According to DFT-r2SCAN, Ba$_{2}$Ag$_{4}$InSn$_{3}$ (P$\bar{4}$m2, tetragonal) has a volume per atom of 27 Å³/atom.
According to DFT-r2SCAN, Ba2AgAu (P21/m) has a volume per atom of 35 Å³/atom.
According to DFT-r2SCAN, Ca$_{2}$ZnGa (P4/mmm, tetragonal) has a volume per atom of 24 Å³/atom.
At the r²SCAN+U+rVV10 level, AgFeCl3 (C2/m) shows a volume per atom of 21 Å³/atom.
At the r²SCAN+rVV10 level, LaYGeS (R3m, rhombohedral) shows a volume per atom of 26 Å³/atom.
At the r²SCAN+U+rVV10 level, KCoNpCl$_{6}$ (P312, trigonal) shows a volume per atom of 29 Å³/atom.
According to r²SCAN+rVV10, Ba$_{2}$SnP$_{2}$ (P2$_{1}$/c, monoclinic) has a volume per atom of 31 Å³/atom.
At the DFT-r2SCAN level, Tl5BiF8 (R-3m) shows a volume per atom of 24 Å³/atom.
At the DFT-r2SCAN level, Zr5Si3N (P63/mcm) shows a volume per atom of 17 Å³/atom.
According to r²SCAN+rVV10, C$_{7}$H$_{9}$NO (P2$_{1}$/c, monoclinic) has a volume per atom of 9 Å³/atom.
At the DFT-r2SCAN level, La$_{2}$Rh$_{4}$Sn$_{3}$As (P$\bar{4}$m2, tetragonal) shows a volume per atom of 21 Å³/atom.
According to DFT-r2SCAN, CaAg9Bi2 (R-3m) has a volume per atom of 21 Å³/atom.